{"formula": "Sc2Hf5Nb3C10", "sg": "R-3m", "xc": "DFT-r2SCAN", "volume [Å³/atom]": 12.1}
{"formula": "Ba3SrPt3Si20", "sg": "Pm-3n", "xc": "DFT-r2SCAN", "volume [Å³/atom]": 20.5}
{"formula": "Cd5(SH)S4Br", "sg": "Pmn2_1, #31", "xc": "HSE06+D3", "volume [Å³/atom]": 22.9}
{"formula": "NbB", "sg": "Cmcm", "xc": "DFT-r2SCAN", "volume [Å³/atom]": 11.5}
{"formula": "CeThO4", "sg": "R-3m, #166", "xc": "DFT-HSE06", "volume [Å³/atom]": 13.8}
{"formula": "Cu8Cd15ZnIn7BS32", "sg": "P1", "xc": "r2SCANh", "volume [Å³/atom]": 22.5}
{"formula": "Na2SbAsTe4", "sg": "P2/m, #10", "xc": "r2SCAN+rVV10", "volume [Å³/atom]": 29.7}
{"formula": "Mg8Mo16O31N", "sg": "Cm, #8", "xc": "r2SCAN+U", "volume [Å³/atom]": 12.1}
{"formula": "YRhO3", "sg": "R-3, #148", "xc": "DFT-r2SCAN", "volume [Å³/atom]": 12.5}
{"formula": "Ga32As31", "sg": "P-43m, #215", "xc": "r2SCAN+rVV10", "volume [Å³/atom]": 22.6}
{"formula": "Cd7S6Cl2", "sg": "P-4m2, #115", "xc": "r2SCAN+rVV10", "volume [Å³/atom]": 25.5}
{"formula": "BaLa2GeSe2", "sg": "Pmma, #51", "xc": "r2SCAN+rVV10", "volume [Å³/atom]": 31.5}
{"formula": "Zr2SnO5", "sg": "P-1", "xc": "DFT-r2SCAN", "volume [Å³/atom]": 13.4}
{"formula": "AuIn31P31I", "sg": "R3m, #160", "xc": "r2SCAN+rVV10", "volume [Å³/atom]": 25.7}
{"formula": "Sc5Sb3O12", "sg": "I-43m, #217", "xc": "DFT-r2SCAN", "volume [Å³/atom]": 13.3}
{"formula": "LaAgSe", "sg": "P6_3/mmc, #194", "xc": "DFT-r2SCAN", "volume [Å³/atom]": 25.1}